First-principles data

## GeTe$_2$ (germanium ditelluride) in I4/mcm
r2SCAN+rVV10 results
density: 6.55 g cm⁻³
E$_{compound}$ − E$_{competing}$ phases: 194 meV/atom
atomisation energy per atom: 2.88 eV/atom
density of states at the Fermi energy: 0.17 per eV per atom

## Pb15CrS48 in Cm, (010) surface
r2SCAN+rVV10 results
remark: perhaps lowered by a distortion
surface energy γ: 0.61 J m⁻²

## Zr$_2$Fe$_3$Si in P6$_3$/mmc
DFT (r2SCAN) results
cell volume per atom: 14.6 Å³/atom

## TaRe in Pm-3m
DFT (r2SCAN) results
cell volume per atom: 16.2 Å³/atom

## Bi3S4 in R-3m
r2SCAN+D4 results
elongation of the equilibrium morphology: 1
ECS flatness: 2.24
fraction of the Wulff shape covered by the predominant {hkl} family: 45 %
mean surface energy of the equilibrium morphology: 0.21 J m⁻²
formation energy E$_f$ of 5 nm NPs: -0.266 eV/atom
Wulff shape sphericity Ψ: 0.83

## Sr$_4$GaSb in Pmn2$_1$
r2SCAN+rVV10 results
net magnetic moment μ: 0.00 μB per atom

## YAsO3 in P21/m
G0W0 with the Bethe-Salpeter equation (from r2SCAN) results
lowest direct exciton energy (G0W0+BSE): 4.19 eV
calculated E$_b$ of the optical-gap exciton: 0.38 eV

## SrS$_3$ (strontium trisulfide) in P-42$_1$m
hybrid DFT (HSE06) results
calculated direct band gap: 2.58 eV
calculated E$_g$^SOC: 2.58 eV

## Pd$_3$Te$_2$ in Cmcm
DFT (r2SCAN) results
surface energy for the energetically favored orientation and termination: 0.41 J m⁻²
work function of the most stable termination of the lowest-energy surface: 4.67 eV

## Al2SeO6 in P42/mnm, (100) surface
DFT (r2SCAN) results
surface energy γ: 1.25 J m⁻²

## alpha-Fe2O3 in R-3c, start: r²SCAN
DFT (r2SCAN) results
band gap of the r2SCAN starting point for G0W0: 1.51 eV

## Ca$_{18}$Ga$_{17}$BSe$_{18}$S$_{27}$ in P3m1
vdW-DF-cx results
density: 3.63 g cm⁻³
E$_{compound}$ − E$_{competing}$ phases: 48 meV/atom

## AgRhS$_2$ in R3m
DFT (r2SCAN) results
electronic part of the relative permittivity at the r²SCAN level: 14.50

## ZnVO(PO$_4$) in C2/c
r2SCAN+U results
density: 4.11 g cm⁻³
E$_{compound}$ − E$_{competing}$ phases: 24 meV/atom

## Ba4IrO6 in R-3c, (11-20) surface
DFT (r2SCAN) results
remark: with the H2O split
H$_2$O adsorption energy at a metal or metalloid cation site: -1.72 eV
E$_{ads}$(CO) − E$_{ads}$(H$_2$O) on a metal or metalloid ion: 1.32 eV

## inverse spinel magnesium indium oxide(110) surface in Imma
r2SCAN+rVV10 results
electron affinity E$_{ea}$ calculated with a semilocal XC functional: 4.23 eV
semilocal ionization energy: 6.24 eV

## HfNbC$_2$(10-14) surface in R-3m
DFT (r2SCAN) results
energy of nitrogen adsorption with the regularized-restored SCAN (r²SCAN) functional: 0.10 eV

## Sr$_3$Ni$_2$Ga$_3$(010) surface in Cmcm
DFT (r2SCAN) results
r²SCAN adsorption energy E$_{ads}$ of molecularly adsorbed H$_2$O: -0.95 eV

## In$_5$As$_3$Se$_3$ in Cm
r2SCAN+rVV10 results
calculated energy band gap: 0.79 eV

## AlSiCN in P3m1
HSE06+D3 results
cell volume per atom: 10.1 Å³/atom

## Ag$_3$GeTe$_4$ in I-42m
r2SCAN+rVV10 results
shear modulus: 10 GPa
elastic modulus (E): 27 GPa

## In2Se2S in Cc
DFT (r2SCAN) results
ΔE$_f$: -0.69 eV/atom

## Ba$_3$SrHfO$_6$ in R-3c
hybrid DFT (HSE06) results
cell volume per atom: 17.6 Å³/atom

## Mg$_3$Cu$_3$Ga$_8$(123) surface in Immm
DFT (r2SCAN) results
work function Φ: 4.23 eV

## Cu5Zn8 in I-43m
DFT (PBEsol) results
ΔE$_f$: -0.12 eV/atom
expt.: formation enthalpy = -0.126 eV/atom (298 K)

## NiPdTe in Pnma, temperature: 800
PET-MAD, by classical dynamics at 300 K results
linear expansion coefficient α at 300 K from uMLIP molecular dynamics: 18.7 ppm/°C

## ordered Cd$_{0.25}$Zn$_{0.75}$Se in P-43m
DFT (r2SCAN) results
cell volume per atom: 24.1 Å³/atom

## LiAg$_3$(111) surface in Pm-3m
DFT (r2SCAN) results
work function Φ: 4.01 eV

## Sc$_{12}$Ni$_5$Al in Immm
DFT (r2SCAN) results
density: 4.08 g cm⁻³
E$_{compound}$ − E$_{competing}$ phases: 4 meV/atom
atomisation energy per atom: 4.52 eV/atom
density of states at the Fermi energy: 0.93 per eV per atom

## Mn$_5$Rh in Cmmm
DFT (r2SCAN) results
density: 7.39 g cm⁻³
E$_{compound}$ − E$_{competing}$ phases: 22 meV/atom
atomisation energy per atom: 3.80 eV/atom
density of states at the Fermi energy: 0.52 per eV per atom

## CuNb$_2$S$_4$(0001) surface in P3m1
r2SCAN+rVV10 results
surface energy γ: 0.20 J m⁻²

## Ag₂HgSnTe₂S₂ in C2, monoclinic
hybrid DFT (HSE06) results
calculated direct band gap: 0.58 eV
calculated E$_g$^SOC: 0.48 eV